Calculated properties

orthorhombic TiNb in Pmmn, No. 59 | LDA (VWN) (remark: doubtful) | mean carrier speed at the Fermi energy 2.804 10⁵ m/s
trigonal PbSnBi2 in P3m1, No. 156 | LDA (remark: doubtful) | mean carrier speed at the Fermi energy 5.676 10⁵ m/s
W in P63/mmc | AM05 (remark: doubtful) | mean carrier speed at the Fermi energy 5.304 10⁵ m/s
trigonal copper aluminum dioxide (CuAlO2) in P3m1, No. 156 | MS2 | mean carrier speed at the Fermi energy 1.136 10⁵ m/s
1T-niobium(IV) telluride in P-3m1, No. 164 | PBE+D3(BJ) (remark: doubtful) | mean carrier speed at the Fermi energy 4.552 10⁵ m/s
ω-titanium | GGA-PBEsol | mean carrier speed at the Fermi energy 2.281 10⁵ m/s
fcc elemental tin | LDA (remark: doubtful) | mean carrier speed at the Fermi energy 15.48 10⁵ m/s
hcp zinc metal in P63/mmc, No. 194 | GGA-PBEsol | mean carrier speed at the Fermi energy 14.65 10⁵ m/s
hexagonal Sn2CGe in P-6m2, No. 187 | LDA (remark: doubtful) | mean carrier speed at the Fermi energy 4.616 10⁵ m/s
Ti2SiGe in Pmmm | GGA-PBEsol | mean carrier speed at the Fermi energy 3.945 10⁵ m/s
orthorhombic PdPtOTe in Pmm2, No. 25 | GGA-PBEsol | mean carrier speed at the Fermi energy 1.998 10⁵ m/s
PbSiSb2 in P3m1 | r²SCAN (remark: doubtful) | mean carrier speed at the Fermi energy 8.159 10⁵ m/s